First-principles data

Compound & Space group & Case & Theory & Energy difference ΔE with respect to the unstrained lattice [meV atom⁻¹] & avg. in-plane stress (+ = tension) [GPa] \\
\hline
trigonal BaMg$_{2}$P$_{2}$ & P$\bar{3}$m1, no. 164 & (10$\bar{1}$0) in-plane biaxial strain of -1.2% & AM05 & 2.501 & -1.428 \\